Q: What does WC give for a Re dopant on a Ti site (Re_Ti) in TiS2 (space group I41/amd) (1 in 8) (remark: doubtful)?
A: The M_tot per cell is 0.953 μB and the maximum local spin moment is 0.534 μB.

Task: estimate the TM result for the neutral Ca vacancy (V_Ca) in Ca2SnS4 (space group Pbam) (28-atom cell).
Answer: M_tot per cell 1.999 μB and maximum local spin moment 0.168 μB

Q: What does mTASK give for the neutral Rb vacancy (V_Rb) in ordered Cs0.5Rb0.5NaSe (space group P4mm) (24-atom cell)?
A: The M_tot per cell is 0.996 μB and the maximum local spin moment is 0.149 μB.

Q: What does r2SCAN give for a Lu dopant on a Sn site (Lu_Sn) in rutile SnO2 (1 in 8) (remark: doubtful: the moment doesn't fit the electron count, so bands are partly filled on this k-mesh)?
A: The M_tot per cell is 0.656 μB and the maximum local spin moment is 0.098 μB.

Q: What does r2SCAN give for an As dopant on a S site (As_S) in ordered Mg0.5Cd0.5S0.5Te0.5 (space group I212121) (1 in 8)?
A: The M_tot per cell is 1 μB and the maximum local spin moment is 0.418 μB.

Task: estimate the HLE17 result for a Pb dopant on a Mo site (Pb_Mo) (site 1 of 2) in β-MgMoO4 (space group C2/m) (1 in 4).
Answer: M_tot per cell 2 μB, maximum local spin moment 0.796 μB and median of the optical transition energies 6.641 eV

Q: What does TASK give for a Pd dopant on a Ca site (Pd_Ca) in rocksalt CaO (1 in 16)?
A: The M_tot per cell is 2 μB and the maximum local spin moment is 1.283 μB.

Q: What does PBEsol+SOC give for P substituting for S in RaSrS2 (space group R-3m) (1 in 14)?
A: The M_tot per cell is 0.988 μB, the maximum local spin moment is 0.292 μB and the largest absolute orbital contribution to an atom's magnetic moment is 0.003 μB.

Task: estimate the r2SCAN+D3(BJ)-ATM result for the neutral F vacancy (V_F) (site 4 of 4) in KSb4F13 (space group I-4) (36-atom cell).
Answer: M_tot per cell 1 μB and maximum local spin moment 0.154 μB

Task: estimate the HSE06 result for a Nb dopant on a Sn site (Nb_Sn) in MgGa2SnN4 (space group I-42m) (1 in 4) (remark: doubtful).
Answer: M_tot per cell 0.500 μB and maximum local spin moment 0.360 μB

Q: What does r2SCAN give for C substituting for N (site 2 of 4) in Y6ScGaN8 (space group R-3m) (1 in 24)?
A: The M_tot per cell is 1 μB.

Task: estimate the PBEsol result for a Si dopant on a Sb site (Si_Sb) in KBaSb (space group F-43m) (1 in 8).
Answer: M_tot per cell 1 μB and maximum local spin moment 0.473 μB

Task: estimate the PBEsol result for a Fe dopant on a Si site (Fe_Si) (site 1 of 2) in two-layer pseudowollastonite (CaSiO3) (1 in 6).
Answer: M_tot per cell 4 μB and maximum local spin moment 2.745 μB

Task: estimate the r2SCAN result for the neutral O vacancy (V_O) in SrRuCoO6 (space group P312) (27-atom cell).
Answer: M_tot per cell 5 μB and maximum local spin moment 1.336 μB

Task: estimate the r2SCAN+rVV10 result for the neutral Al vacancy (V_Al) (site 2 of 3) in NbRuCoAl (space group P4mm) (48-atom cell) (remark: not the ground state; doubtful).
Answer: M_tot per cell 14.43 μB

Task: estimate the r2SCAN result for neutral antisite Cu on the Mg sublattice (Cu_Mg) in KMgCuS2 (space group P2/c) (40-atom cell).
Answer: M_tot per cell 1 μB and maximum local spin moment 0.342 μB

Q: What does HSE06 give for a B dopant on a N site (B_N) (next to 3 Hf and 3 Zr) in Hf2Zr2VN5 (space group R-3m) (1 in 20)?
A: The M_tot per cell is 10.43 μB and the maximum local spin moment is 2.172 μB.

Q: What does LDA give for a W dopant on a vanadium site (W_V) in scheelite-type ScVO4 (space group I41/a) (1 in 8)?
A: The M_tot per cell is 0.955 μB and the maximum local spin moment is 0.563 μB.

Q: What does PBEsol give for Si substituting for Bi in SrBi2Al2O7 (space group R32) (1 in 8)?
A: The M_tot per cell is 1 μB and the maximum local spin moment is 0.103 μB.

Q: What does HSE06+D3(BJ) give for neutral antisite Ga on the Se sublattice (Ga_Se) (site 3 of 3) in ordered In0.75Ga0.25Te0.25Se0.75 (space group Pmn21) (32-atom cell) (remark: doubtful)?
A: The M_tot per cell is 1 μB.

Task: estimate the PBEsol result for a Cl dopant on a S site (Cl_S) (site 1 of 6) in NaNbS6 (space group Cc) (1 in 24).
Answer: M_tot per cell 1 μB and maximum local spin moment 0.339 μB

Task: estimate the MVS result for an Ag dopant on a Cu site (Ag_Cu) in Mg5CuO6 (space group C2/m) (1 in 4) (remark: doubtful: a missing or small moment may come from starting with too little spin, or none).
Answer: M_tot per cell 2 μB

Q: What does AK13 give for the neutral P vacancy (V_P) (site 3 of 7) in Ga4Al4NP7 (space group Cm) (32-atom cell) (remark: doubtful: the moment doesn't fit the electron count, so bands are partly filled on this k-mesh)?
A: The M_tot per cell is 0.555 μB and the maximum local spin moment is 0.114 μB.

Q: What does r2SCAN+D3(BJ) give for a Nb dopant on a Zr site (Nb_Zr) in Rb2ZrCl2I4 (space group C2/m) (1 in 4)?
A: The M_tot per cell is 1 μB and the maximum local spin moment is 0.693 μB.

Q: What does HSE06 give for the neutral O vacancy (V_O) (next to 3 Fe and 1 Mn) in CuMnFe4O8 (space group F-43m) (28-atom cell)?
A: The M_tot per cell is 50 μB and the maximum local spin moment is 4.278 μB.

Q: What does LDA give for a neutral H vacancy in Ca2NH (space group R-3m) (28-atom cell)?
A: The M_tot per cell is 1.003 μB and the maximum local spin moment is 0.049 μB.

Task: estimate the PBEsol result for an In dopant on a Ca site (In_Ca) (site 1 of 3) in Ca5MgS6 (space group C2/m) (5% In).
Answer: M_tot per cell 1 μB and maximum local spin moment 0.311 μB

Task: estimate the r2SCAN result for a Co dopant on a Ge site (Co_Ge) in ZnGeO3 (space group Pnma) (1 in 8) (remark: doubtful: the run may have ended in a false, metastable or unconverged electronic or spin state).
Answer: M_tot per cell 5 μB and maximum local spin moment 3.200 μB

Task: estimate the PBEsol result for K substituting for Ca in titanite-type CaGe2O5 (space group C2/c) (1 in 4).
Answer: M_tot per cell 1 μB and maximum local spin moment 0.331 μB

Task: estimate the r2SCAN+D3(BJ) result for a Sb dopant on a vanadium site (Sb_V) in mcbirneyite (Cu3V2O8) (1 in 4).
Answer: M_tot per cell 6 μB and maximum local spin moment 0.696 μB

Task: estimate the r2SCAN-L result for neutral H at an interstitial site (H_i) in BaOsCoO6 (space group P312) (27-atom cell).
Answer: M_tot per cell 4 μB and maximum local spin moment 1.148 μB

Task: estimate the r2SCAN+rVV10 result for a neutral Al-on-Fe antisite in FeAlF6 (space group P-31c) (48-atom cell).
Answer: M_tot per cell 25 μB and maximum local spin moment 4.208 μB